Simulation summary

- Fe<sub>3</sub>Ti<sub>3</sub>AsP<sub>2</sub> (P-62m): optB88-vdW (remark: doubtful: it includes the strain energy of another functional's geometry) TiFeP–TiFeAs mixing energy (P-62m endmembers as reference) 18.81 meV/atom
- Fe<sub>3</sub>Ti<sub>3</sub>As<sub>2</sub>P (P-6): optB88-vdW (remark: doubtful: it includes the strain energy of another functional's geometry) TiFeP–TiFeAs mixing energy (P-62m endmembers as reference) 5.069 meV/atom